First-principles data

Formula	Space group	Theory	Atomic volume [Å3/atom]
Co4InSn4Pb3	Amm2	r2SCAN+rVV10	18.7
Ti12Al6CN5	P-31m, No. 162	DFT (r2SCAN)	13.2
Cd4SeTe3	Cm	PET-OMAD-S (machine-learned potential)	32.7
Zr2N	I41/amd, No. 141	PET-OMat-S (machine-learned potential)	16.5
Cs2AlH5	P4/mmm	DFT (r2SCAN)	19.9
Ca7ZnRu2O12	R32, No. 155	SevenNet-l3i5 (machine-learned potential)	12.8
Au6CuAgSn6	R3, No. 146	hybrid DFT (HSE06)	22.9
ordered MgPb3Te2.5S0.5Se	P1, No. 1	MACE-MPA-0 (machine-learned potential)	31.7
RuGa2	Fddd, No. 70	PET-OMat-S+D3(BJ) (machine-learned potential)	14.0
ordered Mg0.4Hg0.6S0.8Se0.2	I-4m2, No. 119	DFT (r2SCAN)	25.4
PdNi	C2/m, No. 12	MEAM (force field)	13.1
Ga6Te5Se	Cm, No. 8	rVV10	30.4
Sc4Ni3PtSe14	R-3m, No. 166	DFT (PBEsol)	20.3
MnAl6Si2	P-62m, No. 189	SevenNet-0 (machine-learned potential)	15.5
AuCu2NiSn2	C2/m, No. 12	SevenNet-l3i5 (machine-learned potential)	16.7
YZn4Ga	Cmmm, No. 65	DFT (PBEsol)	16.5